Compound  Space group  Method  Bulk elastic modulus [GPa]
La2LuAg  I4/mmm, #139  MACE-MPA-0 (machine-learned potential)  33